Crystal; Symmetry; Case; Method; Remark; ΔEf [eV per atom]
ordered Sn₀.₂₅Ge₀.₇₅; P3m1; -; DFT-PBEsol; -; 0.05
Sn2SSe; Amm2; -; SevenNet-l3i5 (machine-learned potential); doubtful: it includes the strain energy of another functional's geometry; -0.41
PbSi₃Ge₄; P3m1; -; SevenNet-0 (machine-learned potential); doubtful: it relaxed to a cell whose proportions differ from the given one's by over 8%; 0.11
ordered Ta₀.₈Nb₀.₂C; R3̄m; -; PW91; doubtful: it includes the strain energy of another functional's geometry; -0.63
TiMoSe2Te2; -; sheet; PET-OMAD-S (machine-learned potential); -; -0.59
Ag₆Al₅InO₁₂; P3̄1m; -; MACE-MPA-0 (machine-learned potential); -; -1.92
Zr₅SiN₈; I4̄; -; DFT-PBE; -; -1.29
BaSrHf₂O₆; I4̄2m; -; DFT-PBE; doubtful: it includes the strain energy of another functional's geometry; -3.37
Ce₂RuAlO₆; P4/mmm; -; DFT-PBEsol; -; -2.62
NaAg₃I₄; P4̄3m; -; PET-MAD-S 1.6 (machine-learned potential); -; -0.69
HfTiZr2O8; I-42m; -; DFT-PBEsol; -; -3.42
SnGe4C; P21; -; DFT (r2SCAN); -; 0.31
CdZn₂Sn; F4̄3m; -; DFT-PBEsol; -; 0.20
LuAlO₃; R3m; -; MACE-MPA-0 (machine-learned potential); -; -3.45
Pt₂NiCu₉; P4/mmm; -; MACE-MPA-0 (machine-learned potential); -; -0.09
CaCd₂Sb₂; P3̄m1; -; PET-OMat-S (machine-learned potential); -; -0.45
Ta3VC4; Pm-3m; -; DFT (r2SCAN); -; -0.67
La₃Ge₇; Cmmm; -; DFT-PBE; doubtful: it includes the strain energy of another functional's geometry; -0.53
Pb₃Ti₂ZrO₉; P4/mmm; -; DFT-PBEsol; -; -2.43
Ba2RuSnO6; P4/mmm; -; revTPSS; "not the ground state; doubtful: it includes the strain energy of another functional's geometry"; -2.02
Ga₆PAs₅; P3m1; -; DFT-PBE; -; -0.34
ordered Ta₀.₅Nb₀.₅C; P6̄m2; -; PW91; -; -0.23
Hg7SeSTe5; Cm; -; DFT (LDA); -; -0.15
InGaNAs; P3m1; -; DFT-PBE; -; -0.07